Compound, Space group, System, Theory, Result, observed
UV2O6, P-1, -, r²SCAN+U, theoretical smallest direct gap 0.44 eV, -
Fe5Co4, I4/mmm, -, r2SCAN meta-GGA, shear elastic modulus 112 GPa; Young's modulus 282 GPa, -
B2 ZrCo(110), -, -, r2SCAN meta-GGA, r²SCAN adsorption energy of O -2.74 eV; r²SCAN adsorption energy of C 0.59 eV; carbon adsorption energy minus oxygen adsorption energy with the r2SCAN meta-GGA functional 3.327 eV, -
Zr6PdZn, Pm-3, "(111) surface, slab: large", r2SCAN meta-GGA, r²SCAN adsorption energy of H -1.24 eV; r²SCAN adsorption energy of O -3.95 eV; hydrogen adsorption energy minus oxygen adsorption energy with the r2SCAN meta-GGA functional 2.71 eV, -
Na3TlFe2O6, C2/m, -, r²SCAN+U, maximum atomic magnetic moment μ_max 4.04 μ_B; volume magnetization μ0M 0.00 T; min(E_non-FM) − EFM -1 meV per magnetic atom, -
Sb3AsS6, Pmc21, tantalum-on-antimony substitution, "the study of a defect (r²SCAN+rVV10, against HSE06's band edges)", defect formation energy at mid-gap under the most favorable growth conditions 0.26 eV, -
Mo2C, Pbcn, (121) surface, the study of adsorption in HSE06+D4 (starting from r²SCAN's structures), adsorption energy ΔE_Cl calculated with HSE06+D4 -2.38 eV, -
BaMg11Al(041), C2/m, -, r2SCAN meta-GGA, surface energy per unit area 0.76 J/m^2, -
InS, Pnnm, -, HSE06 hybrid DFT, heat of formation -0.62 eV/atom, formation enthalpy -140.6 kJ/mol (298 K)
Sc3IrO6, R-3, beryllium at an interstitial site, "r²SCAN, against HSE06's band edges", acceptor charge transition level referenced to the VBM 1.43 eV; distance of the deepest charge transition level from the closer band edge 1.68 eV, -
MgPd, P4/mmm, no spin, r2SCAN meta-GGA, ρ_calc 6.93 g/cc; atomisation energy per atom 3.62 eV/atom; density of states at the Fermi level 0.323 per eV per atom, -
rocksalt ThS, -, -, r2SCAN meta-GGA, heat of formation -2.04 eV/atom, "formation enthalpy -418.7 kJ/mol, or -2.17 eV/atom (face-centred cubic)"